| compound | symmetry | case | theory | remark | result |
|---|---|---|---|---|---|
| CdSiSeTe2 | - | nanosheet, double layer, interlayer rotation 180°, Te–Te eclipsed across the interface | DFT-PBEsol | doubtful | density of states within about 0.2 eV of the Fermi level 0.369 states/eV per atom |
| Na2O | Pn-3m | - | hybrid DFT (HSE06) | - | theoretical band gap 1.77 eV |
| tetragonal ordered BaTe0.5Se0.5 | P4/mmm | (3,3) superlattice | CHGNet 0.3.0 (machine-learned potential) | - | volume 41.3 Å³ per atom |
| hexagonal ordered Hf0.5Zr0.5N | P-6m2 | - | PET-MAD-S 1.6 (machine-learned potential) | - | bulk modulus 224 GPa |
| HfTi | P-6m2 | 1 + 1 superlattice | DFT-PBEsol | - | density of states within about 0.4 eV of the Fermi level 1.107 states/eV per atom; Drude plasma energy (mean over directions) 3.851 eV; Drude plasma energy (in the basal plane) 3.917 eV; Drude plasma energy (along c) 3.715 eV; resistivity times mean free path, ρλ (mean over directions) 13.00 10⁻¹⁶ Ω m²; resistivity times mean free path, ρλ (in the basal plane) 13.39 10⁻¹⁶ Ω m² |
| orthorhombic AlZrHfAsTe2 | Pmm2 | (1,1) superlattice | DFT-PBE | - | mean distance from Hf to its 8 nearest neighbours 2.912 Å |
| monoclinic PdPtTe2Se2 | P2 | (2,2) superlattice | DFT-PBE | doubtful: it includes the strain energy of another functional's geometry | formation energy -0.32 eV per atom |
| rhombohedral InGaSbBi | R3m | (2,2) superlattice | DFT-PBEsol | - | volume 33.2 Å³ per atom |